Computed values

Task: estimate the r2SCAN result for intermetallic MgAgZn3 (#11).
Answer: absorption cross section per unit volume of a small sphere in water from 400 to 700 nm 9.5 μm²/μm³ and absorption cross section per unit volume of a small sphere in water from 700 to 1350 nm 2.9 μm²/μm³

Q: What does r2SCAN give for Hf2TiIrAu2Al3 (#38)?
A: The absorption cross section per unit volume of a small sphere in water from 400 to 700 nm is 15 μm²/μm³ and the absorption cross section per unit volume of a small sphere in water from 700 to 1350 nm is 4.8 μm²/μm³.

Q: What does r2SCAN give for intermetallic MoFeNi6 (#123)?
A: The absorption cross section per unit volume of a small sphere in water from 400 to 700 nm is 8.7 μm²/μm³ and the absorption cross section per unit volume of a small sphere in water from 700 to 1350 nm is 2.4 μm²/μm³.

Q: What does r²SCAN+rVV10 give for intermetallic SrZn (#194)?
A: The absorption cross section per unit volume of a small sphere in water from 400 to 700 nm is 53 μm²/μm³ and the absorption cross section per unit volume of a small sphere in water from 700 to 1350 nm is 6.2 μm²/μm³.

Task: estimate the r2SCAN result for intermetallic Mg4HfPd5 (#123).
Answer: absorption cross section per unit volume of a small sphere in water from 400 to 700 nm 33 μm²/μm³ and absorption cross section per unit volume of a small sphere in water from 700 to 1350 nm 3.9 μm²/μm³

Q: What does r2SCAN give for the barium magnesium silver germanide Ba2Mg4AgGe3 (#115)?
A: The absorption cross section per unit volume of a small sphere in water from 400 to 700 nm is 13 μm²/μm³ and the absorption cross section per unit volume of a small sphere in water from 700 to 1350 nm is 6.3 μm²/μm³.

Q: What does r2SCAN give for Ta5Ru6Sn (P2/m)?
A: The absorption cross section per unit volume of a small sphere in water from 400 to 700 nm is 7.7 μm²/μm³ and the absorption cross section per unit volume of a small sphere in water from 700 to 1350 nm is 3.1 μm²/μm³.

Q: What does r2SCAN give for the calcium platinum silver silicide Ca2Pt3AgSi4 (#115)?
A: The absorption cross section per unit volume of a small sphere in water from 400 to 700 nm is 31 μm²/μm³ and the absorption cross section per unit volume of a small sphere in water from 700 to 1350 nm is 4.6 μm²/μm³.

Task: estimate the r2SCAN result for Y3AgAu2Zn2In (#38).
Answer: absorption cross section per unit volume of a small sphere in water from 400 to 700 nm 18 μm²/μm³ and absorption cross section per unit volume of a small sphere in water from 700 to 1350 nm 5.1 μm²/μm³

Task: estimate the r2SCAN result for intermetallic BaCu2Zn3 (#63).
Answer: absorption cross section per unit volume of a small sphere in water from 400 to 700 nm 24 μm²/μm³ and absorption cross section per unit volume of a small sphere in water from 700 to 1350 nm 4.3 μm²/μm³

Task: estimate the r2SCAN result for intermetallic BaAg5In2 (#71).
Answer: absorption cross section per unit volume of a small sphere in water from 400 to 700 nm 30 μm²/μm³ and absorption cross section per unit volume of a small sphere in water from 700 to 1350 nm 3.8 μm²/μm³

Task: estimate the r2SCAN result for intermetallic Ag2Ga5Al4 (#12).
Answer: absorption cross section per unit volume of a small sphere in water from 400 to 700 nm 3.9 μm²/μm³ and absorption cross section per unit volume of a small sphere in water from 700 to 1350 nm 1.1 μm²/μm³

Task: estimate the r2SCAN result for YRh5 (P6/mmm).
Answer: absorption cross section per unit volume of a small sphere in water from 400 to 700 nm 12 μm²/μm³ and absorption cross section per unit volume of a small sphere in water from 700 to 1350 nm 3.1 μm²/μm³

Q: What does r2SCAN give for Hf2TiRh (P4/mmm)?
A: The absorption cross section per unit volume of a small sphere in water from 400 to 700 nm is 16 μm²/μm³ and the absorption cross section per unit volume of a small sphere in water from 700 to 1350 nm is 4.0 μm²/μm³.

Task: estimate the r2SCAN result for Nb5Ni (Cmmm).
Answer: absorption cross section per unit volume of a small sphere in water from 400 to 700 nm 11 μm²/μm³ and absorption cross section per unit volume of a small sphere in water from 700 to 1350 nm 2.3 μm²/μm³

Task: estimate the r²SCAN+rVV10 result for the gold antimonide AuSb5 (#12).
Answer: absorption cross section per unit volume of a small sphere in water from 400 to 700 nm 5.8 μm²/μm³ and absorption cross section per unit volume of a small sphere in water from 700 to 1350 nm 1.1 μm²/μm³

Q: What does r2SCAN give for TiMnFeSi (F-43m)?
A: The absorption cross section per unit volume of a small sphere in water from 400 to 700 nm is 7.0 μm²/μm³ and the absorption cross section per unit volume of a small sphere in water from 700 to 1350 nm is 1.7 μm²/μm³.

Q: What does r2SCAN give for intermetallic TiNbNi6 (#187)?
A: The absorption cross section per unit volume of a small sphere in water from 400 to 700 nm is 7.2 μm²/μm³ and the absorption cross section per unit volume of a small sphere in water from 700 to 1350 nm is 2.2 μm²/μm³.

Task: estimate the r2SCAN result for Ti3Se3S (P63/m).
Answer: absorption cross section per unit volume of a small sphere in water from 400 to 700 nm 21 μm²/μm³ and absorption cross section per unit volume of a small sphere in water from 700 to 1350 nm 10 μm²/μm³

Q: What does r2SCAN give for intermetallic AgAu4Zn3 (#123)?
A: The absorption cross section per unit volume of a small sphere in water from 400 to 700 nm is 22 μm²/μm³ and the absorption cross section per unit volume of a small sphere in water from 700 to 1350 nm is 1.1 μm²/μm³.

Q: What does r2SCAN give for intermetallic La2Cu3Ga4Al (#115)?
A: The absorption cross section per unit volume of a small sphere in water from 400 to 700 nm is 17 μm²/μm³ and the absorption cross section per unit volume of a small sphere in water from 700 to 1350 nm is 6.6 μm²/μm³.

Q: What does r2SCAN give for intermetallic YIr2Sn2 (#129)?
A: The absorption cross section per unit volume of a small sphere in water from 400 to 700 nm is 18 μm²/μm³ and the absorption cross section per unit volume of a small sphere in water from 700 to 1350 nm is 6.1 μm²/μm³.

Task: estimate the r²SCAN+rVV10 result for Cs2NaGeSb2 (#72).
Answer: absorption cross section per unit volume of a small sphere in water from 400 to 700 nm 11 μm²/μm³ and absorption cross section per unit volume of a small sphere in water from 700 to 1350 nm 3.1 μm²/μm³

Task: estimate the r2SCAN result for intermetallic IrPtGa4 (#141).
Answer: absorption cross section per unit volume of a small sphere in water from 400 to 700 nm 27 μm²/μm³ and absorption cross section per unit volume of a small sphere in water from 700 to 1350 nm 2.2 μm²/μm³

Task: estimate the r2SCAN result for MgHfZr (P4/nmm).
Answer: absorption cross section per unit volume of a small sphere in water from 400 to 700 nm 15 μm²/μm³ and absorption cross section per unit volume of a small sphere in water from 700 to 1350 nm 4.1 μm²/μm³

Task: estimate the r²SCAN+rVV10 result for intermetallic BaPd2SnBi (#11).
Answer: absorption cross section per unit volume of a small sphere in water from 400 to 700 nm 26 μm²/μm³ and absorption cross section per unit volume of a small sphere in water from 700 to 1350 nm 5.9 μm²/μm³

Task: estimate the r2SCAN result for intermetallic TiRhIrAl (#216).
Answer: absorption cross section per unit volume of a small sphere in water from 400 to 700 nm 8.8 μm²/μm³ and absorption cross section per unit volume of a small sphere in water from 700 to 1350 nm 4.6 μm²/μm³

Q: What does r2SCAN give for the strontium yttrium platinum silicide SrYPt4Si4 (#99)?
A: The absorption cross section per unit volume of a small sphere in water from 400 to 700 nm is 26 μm²/μm³ and the absorption cross section per unit volume of a small sphere in water from 700 to 1350 nm is 5.7 μm²/μm³.

Q: What does r2SCAN give for the lanthanum rhodium germanide LaRh3Ge2 (#191)?
A: The absorption cross section per unit volume of a small sphere in water from 400 to 700 nm is 18 μm²/μm³ and the absorption cross section per unit volume of a small sphere in water from 700 to 1350 nm is 4.4 μm²/μm³.

Task: estimate the r2SCAN result for intermetallic NdAgSn (#186).
Answer: absorption cross section per unit volume of a small sphere in water from 400 to 700 nm 14 μm²/μm³ and absorption cross section per unit volume of a small sphere in water from 700 to 1350 nm 2.8 μm²/μm³

Q: What does r2SCAN give for intermetallic HfTaZn4 (#216)?
A: The absorption cross section per unit volume of a small sphere in water from 400 to 700 nm is 17 μm²/μm³ and the absorption cross section per unit volume of a small sphere in water from 700 to 1350 nm is 5.1 μm²/μm³.

Task: estimate the r2SCAN result for intermetallic Ti6Pd7Al16 (#225).
Answer: absorption cross section per unit volume of a small sphere in water from 400 to 700 nm 14 μm²/μm³ and absorption cross section per unit volume of a small sphere in water from 700 to 1350 nm 4.4 μm²/μm³